DFT results

free-standing TiO₂(110) thin film (rutile, P42/mnm, 6 cation layers), 2×1 cell, bare faces, 2 aluminum in place of titanium and 1 oxygen vacancy per 38 Å² cell, dopants in the middle layers
functional: r2SCAN+rVV10
remark: not checked against measurements
mean effective co-ordination number of aluminum: 4.8
average bond length around aluminum: 1.842 Å
average net Bader charge per Al atom: 2.50 e
Al–Al nearest-neighbour separation: 2.59 Å
minimum distance between Al and the oxygen vacancy: 2.24 Å
avg. bond-vector change (far from dopants): 0.02 Å

free-standing SnO₂(110) thin film (rutile, P42/mnm, 6 cation layers), 2×1, no adsorbates, 2 Al_Sn + 1 V_O / 43 Å², dopants in the outermost cation layer
functional: r2SCAN+rVV10
remark: not checked against measurements
mean effective co-ordination number of aluminum: 3.8
average bond length around aluminum: 1.835 Å
average net Bader charge per Al atom: 2.48 e
Al–Al nearest-neighbour separation: 2.72 Å
minimum distance between Al and the oxygen vacancy: 2.40 Å
avg. bond-vector change (far from dopants): 0.01 Å

a free-standing (001) film of 6 cation layers cut from antipolar orthorhombic (Pbca) HfO2, indexed on a 10.0 × 5.2 × 5.0 Å cell, bare, doped with 1 Al for Hf and 1 interstitial H per 52 Å² cell, dopants in the outermost cation layer
functional: r2SCAN+rVV10
remark: not checked against measurements
mean effective co-ordination number of aluminum: 4.9
average bond length around aluminum: 1.861 Å
average net Bader charge per Al atom: 2.50 e
smallest Al-to-H distance r_min: 2.54 Å
avg. bond-vector change (far from dopants): 0.01 Å